Calculated properties

At the r2SCAN+rVV10 level, the reaction InCl3* → In vacancy + InCl3(g) at a top In atom (originally bonded to 6 F) on InF3(01-12) (1.17 nm² cell) (remark: not checked against measurements; a state may be metastable) shows an E_des of the etch product of 3.43 eV.
According to HSE, a Si vacancy neighboring F on the O site in α-quartz silicon dioxide (charge 0, spin 1/2, about C1 symmetry, nucleus: Si with 4 O at 1.61 to 1.65 Å, 1.65 Å from the atom with the most spin) (remark: the isotropic part lacks core polarization) has an isotropic ²⁹Si hyperfine parameter A_iso of 43.7 MHz and a b(²⁹Si) (A∥ = a + 2b) of -1.25 MHz.
According to r2SCAN+rVV10//rev-vdW-DF2, the TaN(101̄1) surface reaction CHCHC* → CHCC* + H* (ε phase, N-terminated slab) (remark: not checked against measurements) has an energy of reaction with all species adsorbed separately of -0.29 eV.
According to r²SCAN, gadolinium-doped Hf₀.₅Zr₀.₅O₂, antipolar orthorhombic phase (Pbca), 6.25% of cation sites doped, 1.56% of oxygen sites vacant as compensation (in-plane lattice fixed to the polar phase's (001) plane at 0% biaxial strain, most stable orientation of this phase, one Hf₁₅Zr₁₅Gd₂O₆₃ special quasirandom structure) (remark: not checked against measurements) has an energy above the polar Pca2_1 film of -6.9 meV per formula unit.
According to GGA-PBEsol, Co segregant at the Σ11 (113)[11̄0] STGB in fcc Ir (one impurity atom per 0.86 nm²) (remark: the same calculation in r2SCAN missed its lab check) has a segregation energy at the most stable site, relative to a substitutional site in bulk Ir (negative = favorable segregation) of -0.11 eV.
At the rev-vdW-DF2//r2SCAN+rVV10 level, the reaction MoO2Cl2 → MoO2Cl* + Cl* at a full inhibitor layer of acetic acid (bound by AcOH → C2H3O2* + ½ H2; 6.8 per nm²), less one molecule per cell, on clean (0001) facet of Co (1.47 nm² supercell) (remark: not checked against measurements; the inhibitors move aside, over an unknown barrier) shows an ETS relative to the separated reactants of -1.07 eV, an Ea from the adsorbed state of 0.16 eV and an energy of the adsorbed products relative to the separated reactants of -1.32 eV.
According to r2SCAN+rVV10, polar orthorhombic ZrO₂ (space group 29) with cation-site Dy at 12.5% and compensating O vacancies on 3.12% of the O sublattice (fully relaxed, single Zr₂₈Dy₄O₆₂ SQS) (remark: a more distorted form of the stress-free polar phase is lower) has a volumetric mass density of 6.260 g/cm³ and an effective IR-active phonon frequency of 285 1/cm.
At the HSE level, an interstitial O2 molecule in amorphous In-Ga-Zn oxide (In:Ga:Zn = 1:3:6) (at a site beside a void where it rests at charge 0 as a triplet O2 molecule, with O bonded to no metal, and O bonded to no metal) (remark: a learned potential made the glass; not checked against measurements, and a related check on crystals missed; one site in one model; includes a lasting rearrangement of the glass) shows an effective correlation energy U of 0.16 eV.
According to r²SCAN, a Ga atom (neighbours O at 1.81, 1.83 and 1.90 Å; nearest metal Ga at 3.06 Å; 2.05 Å from the defect) with the most spin in its sphere at an O vacancy holding one H (charge 0; as H on metal; the missing O was bonded to 3 Ga; nearest metals Ga at 1.6 Å, Ga at 2.1 Å, Ga at 2.1 Å, Zn at 3.4 Å and Ga at 3.5 Å) in amorphous Ga-Zn oxide (Ga:Zn = 2:1) (remark: not checked against measurements; a learned potential made the glass; this method's Ga and In couplings were 30 to 70% too small in two measured radicals; the isotropic part lacks core polarization; this form is never the stable one in HSE06) has a Fermi contact term of the ⁶⁹Ga nucleus of 1085 MHz, a ⁶⁹Ga principal HFCC (smallest in magnitude) of 1033 MHz, a ⁶⁹Ga hyperfine principal value (intermediate in magnitude) of 1035 MHz and a principal ⁶⁹Ga hyperfine coupling constant of largest magnitude of 1188 MHz.
According to r2SCAN+rVV10, SiMe3Cl adsorbed on hydroxylated hexagonal La2O3(0001), with 10.0 OH per nm² (coverage 0.83 per nm², intact) (remark: not checked against measurements; one of several forms of this termination; the surface is metastable, as it has a lower form; at best metastable, as a reacted form is lower in r2SCAN+rVV10) has an adsorption energy (negative if bound) of -0.60 eV.
At the r²SCAN level, an O atom (bonded to 2 Ga and 2 Zn; 3.30 Å from the defect) at interstitial H (charge -1; as H on metal; nearest metals Zn at 1.6 Å, Zn at 1.7 Å, Zn at 2.9 Å, Ga at 3.0 Å and Zn at 3.2 Å) in amorphous gallium zinc oxide with an atomic Ga:Zn ratio of 1:2 (remark: not checked against measurements; a learned potential made the glass; usually not the lowest form at this charge; without the cell's charged background, about 0.2 eV higher per unit of positive charge; with the core hole its sign may differ) shows a ΔEB(O 1s, initial state) with respect to the pristine-film O average of 0.42 eV and an O 1s binding energy shift in the initial-state approximation, relative to the same atom without the defect of 0.11 eV.
At the r²SCAN level, a Ga atom (bonded to 4 O at 1.82 to 1.92 Å) in amorphous indium gallium oxide with an atomic In:Ga ratio of 1:1 (pristine, quenched model 3) (remark: such values missed their lab check; a learned potential made the glass) shows a NQCC C_Q for Ga-71 of 23.8 MHz and an EFG tensor asymmetry of 0.15.
At the r²SCAN level, Si-site P-doped Si₃Ge (P-4m2, P/(P+Si) = 2.08%, N_P = 7.5×10²⁰ cm⁻³) (ordered alloy, periodic array of neutral dopants, site beside 4 Si, at the undoped r2SCAN lattice, site symmetry -42m, no spin-orbit coupling) (remark: the same calculation in HSE06 missed its lab check; another form is close in energy, and other methods may prefer it; the sampled k-points may miss some valleys) shows an εF − εv of 0.943 eV, a m*_opt (electrons) of 0.456 m_e and an unscreened plasma frequency of 1.51 eV.
According to optB88-vdW//rev-vdW-DF2, the reaction ring-C6* → chain-C6* on Ni-terminated δ-Ni2Si(100) (axes b < a < c) (chain-C6: a chain of bare carbon atoms, ring-C6: a ring of bare carbon atoms) (remark: the same calculation in rev-vdW-DF2 missed its lab check) has an ETS − EIS, with the adsorbed reactant as initial state of 0.26 eV.
At the RPBE ΔSCF on r2SCAN+rVV10 geometries level, a C atom (bonded to 3 H and Si; one of 3 alike) of intact adsorbed SiMe3(OH) on uncovered (0001) face of ruthenium (0.99 nm⁻² coverage) (remark: not checked against measurements) shows a core-level C 1s binding-energy shift (relative to C bonded to 3 H and Si in gaseous SiMe3(OH), after adding the adsorbate-free surface's work function) of -0.86 eV.
According to ωB97M-V without VV10//ωB97X-D3(BJ), gaseous Rh(OAc)2 (name: bis(acetato)rhodium) (remark: not checked against measurements) has a rotationally averaged electronic polarisability in the static limit of 13.8 Å^3.